{"compound": "In2SeS", "space_group": "P-3m1", "system": "sheet, 2 layers", "method": "SevenNet-0+D3(BJ) (machine-learned potential)", "energy of cleavage [J m-2]": 0.32}
{"compound": "In6Te2Se3S", "space_group": "Cm, #8", "system": "nanosheet, 1L", "method": "MACE-MPA-0+D3(BJ) (machine-learned potential)", "energy of cleavage [J m-2]": 0.28}